Calculated properties

amorphous Ga-Zn-O with Ga:Zn = 2:1, O atom (neighbours Ga at 1.85 Å (which has 4 O), Ga at 1.88 Å (5 O), Ga at 1.93 Å (4 O); 2.61 Å from the defect) at an O vacancy (charge 0; the missing O was bonded to 2 Ga and 1 Zn; nearest metals Ga at 1.4 Å, Zn at 1.7 Å, Ga at 1.8 Å, Zn at 3.3 Å and Ga at 3.5 Å)
functional: HSE06 on r²SCAN geometries
remark: such values missed their lab check; a learned potential made the glass
¹⁷O quadrupole coupling constant (C_Q): 5.16 MHz
electric field gradient asymmetry parameter: 0.32

amorphous Ga-Zn-O with Ga:Zn = 5:1, O atom (bonded to 3 Ga; to 2 Ga without the defect; 2.51 Å from the defect) at an O vacancy (charge 0; the missing O was bonded to 3 Ga and 1 Zn; nearest metals Ga at 1.6 Å, Ga at 1.8 Å, Ga at 2.1 Å, Zn at 2.7 Å and Ga at 3.5 Å)
functional: HSE06 on r²SCAN geometries
remark: such values missed their lab check; a learned potential made the glass
¹⁷O quadrupole coupling constant (C_Q): -4.71 MHz

amorphous In-Ga-Zn oxide (In:Ga:Zn = 5:1:6), O atom (bonded to 2 In and 2 Zn; 3.69 Å from the defect) at an O vacancy holding one H (charge -1; as H on metal; the missing O was bonded to 3 In and 1 Ga; nearest metals In at 2.2 Å, In at 2.6 Å, Ga at 2.7 Å, In at 2.8 Å and In at 3.3 Å)
functional: HSE06 on r²SCAN geometries
remark: such values missed their lab check; a learned potential made the glass; it may ionize in a larger cell; metals trap two of the electrons, and in HSE06 such forms are almost never as stable as charge +1
¹⁷O quadrupole coupling constant (C_Q): 1.56 MHz

amorphous indium gallium zinc oxide with an atomic ratio of In:Ga:Zn = 10:1:1, O atom (bonded to 2 In, 1 Ga and 1 Zn; 3.03 Å from the defect) at an O vacancy (charge 0; the missing O was bonded to 2 In and 1 Ga; nearest metals In at 1.7 Å, Ga at 1.8 Å, In at 2.6 Å, Zn at 3.7 Å and Ga at 3.8 Å)
functional: r2SCAN
remark: such values missed their lab check; a learned potential made the glass
¹⁷O quadrupole coupling constant (C_Q): -1.67 MHz
electric field gradient asymmetry parameter: 0.77

amorphous In-Ga oxide (In:Ga = 1:2), O atom (bonded to 2 In and 2 Ga; 2.79 Å from the defect) at interstitial H (charge +1; as a hydroxyl; nearest metals Ga at 2.3 Å, Ga at 2.5 Å, Ga at 2.6 Å, In at 2.8 Å and In at 2.9 Å)
functional: HSE06 on r²SCAN geometries
remark: such values missed their lab check; a learned potential made the glass
¹⁷O quadrupole coupling constant (C_Q): -3.14 MHz

amorphous In-Zn-O with In:Zn = 2:1, O atom (bonded to 2 In and 2 Zn; 3.57 Å from the defect) at interstitial H (charge -1; as H on metal; nearest metals Zn at 1.6 Å, Zn at 2.4 Å, In at 2.7 Å, In at 3.3 Å and In at 3.4 Å)
functional: HSE06 on r²SCAN geometries
remark: such values missed their lab check; a learned potential made the glass; usually not the lowest form at this charge
¹⁷O quadrupole coupling constant (C_Q): -1.64 MHz

amorphous Ga-Zn-O with Ga:Zn = 1:1, O atom (bonded to 1 Ga and 2 Zn; 2.52 Å from the defect) at interstitial H (charge -1; as H on metal; nearest metals Ga at 1.6 Å, Zn at 2.2 Å, Ga at 2.5 Å, Zn at 2.9 Å and Zn at 3.0 Å)
functional: LAK on r²SCAN geometries
remark: such values missed their lab check; a learned potential made the glass; usually not the lowest form at this charge
¹⁷O quadrupole coupling constant (C_Q): -3.45 MHz

amorphous indium gallium zinc oxide with an atomic ratio of In:Ga:Zn = 2:3:1, O atom (bonded to 1 In, 1 Ga and 2 Zn at 1.92 to 2.29 Å), defect-free, quenched sample 5
functional: r²SCAN with semicore states
remark: such values missed their lab check; a learned potential made the glass
¹⁷O quadrupole coupling constant (C_Q): -2.24 MHz

amorphous indium gallium zinc oxide with an atomic ratio of In:Ga:Zn = 1:2:1, O atom (bonded to 2 In and 1 Ga at 1.85 to 2.18 Å), defect-free, quenched sample 5
functional: LAK on r²SCAN geometries
remark: such values missed their lab check; a learned potential made the glass
¹⁷O quadrupole coupling constant (C_Q): 2.60 MHz

amorphous indium gallium zinc oxide with an atomic ratio of In:Ga:Zn = 3:1:1, O atom (bonded to 4 In; 3.57 Å from the defect) at an O vacancy with one H 2.2 Å away (charge -1; as H on metal; the missing O was bonded to 4 In; the metals nearest to the vacant site are In at 1.8 Å, In at 2.0 Å, In at 2.4 Å, In at 2.6 Å and In at 3.7 Å)
functional: r2SCAN
remark: such values missed their lab check; a learned potential made the glass; it may ionize in a larger cell; metals trap two of the electrons, and in HSE06 such forms are almost never as stable as charge +1
¹⁷O quadrupole coupling constant (C_Q): -1.94 MHz
electric field gradient asymmetry parameter: 0.43

amorphous In-Zn-O with In:Zn = 1:3, O atom (bonded to 1 In and 3 Zn; 2.77 Å from the defect) at an O vacancy with one H 3.9 Å away (charge -1; as H on metal; the missing O was bonded to 1 In and 3 Zn; the metals nearest to the vacant site are Zn at 1.5 Å, Zn at 1.7 Å, Zn at 1.8 Å, Zn at 2.6 Å and Zn at 2.9 Å)
functional: HSE06 on r²SCAN geometries
remark: such values missed their lab check; a learned potential made the glass; metals trap two of the electrons, and in HSE06 such forms are almost never as stable as charge +1
¹⁷O quadrupole coupling constant (C_Q): 3.19 MHz

amorphous In-Zn-O with In:Zn = 1:1, O atom (bonded to 2 In and 2 Zn; 3.41 Å from the defect) at an O vacancy holding one H (charge -1; as H on metal; the missing O was bonded to 1 In and 2 Zn; nearest metals Zn at 1.7 Å, Zn at 1.9 Å, In at 2.1 Å, Zn at 3.3 Å and Zn at 3.5 Å)
functional: HSE06 on r²SCAN geometries
remark: such values missed their lab check; a learned potential made the glass; it may ionize in a larger cell; metals trap two of the electrons, and in HSE06 such forms are almost never as stable as charge +1
¹⁷O quadrupole coupling constant (C_Q): -1.06 MHz

amorphous In-Zn-O with In:Zn = 5:1, O atom (bonded to 3 In; to 4 In without the defect; 2.61 Å from the defect) at an O vacancy (charge +2; the missing O was bonded to 4 In; nearest metals In at 2.2 Å, In at 2.2 Å, In at 2.4 Å, In at 2.4 Å and In at 3.0 Å)
functional: r2SCAN
remark: such values missed their lab check; a learned potential made the glass
¹⁷O quadrupole coupling constant (C_Q): 2.79 MHz
electric field gradient asymmetry parameter: 0.70

amorphous Ga-Zn-O with Ga:Zn = 1:2, O atom (bonded to 4 Zn; 3.21 Å from the defect) at an O vacancy holding two H (charge +2; as one H on metal and a hydroxyl; the missing O was bonded to 1 Ga and 3 Zn; nearest metals Zn at 1.7 Å, Zn at 2.0 Å, Zn at 2.9 Å, Ga at 3.0 Å and Zn at 3.1 Å)
functional: r2SCAN
remark: such values missed their lab check; a learned potential made the glass; includes a lasting rearrangement of the glass
¹⁷O quadrupole coupling constant (C_Q): 2.83 MHz
electric field gradient asymmetry parameter: 0.73

a-InGaZnO4, O atom (bonded to 2 In, 1 Ga and 1 Zn; 3.52 Å from the defect) at an O vacancy holding one H (charge -1; as H on metal; the missing O was bonded to 1 Ga and 3 Zn; nearest metals Zn at 1.6 Å, Zn at 1.8 Å, Ga at 1.9 Å, Zn at 2.0 Å and In at 3.4 Å)
functional: LAK on r²SCAN geometries
remark: such values missed their lab check; a learned potential made the glass; metals trap two of the electrons, and in HSE06 such forms are almost never as stable as charge +1
¹⁷O quadrupole coupling constant (C_Q): 2.82 MHz

amorphous In-Zn-O with In:Zn = 1:2, O atom (bonded to 1 In and 3 Zn; 3.26 Å from the defect) at an O vacancy (charge 0; the missing O was bonded to 4 Zn; nearest metals Zn at 1.4 Å, Zn at 1.6 Å, Zn at 1.7 Å, Zn at 2.3 Å and Zn at 3.1 Å)
functional: r2SCAN
remark: such values missed their lab check; a learned potential made the glass
¹⁷O quadrupole coupling constant (C_Q): 3.18 MHz
electric field gradient asymmetry parameter: 0.45